Simulation summary

LuP₂Sc (P4/mmm, No. 123), (110) facet, 5.4 Å thin film; PET-MAD-S 1.6 (machine-learned potential); surface energy per unit area: 0.9 J/m²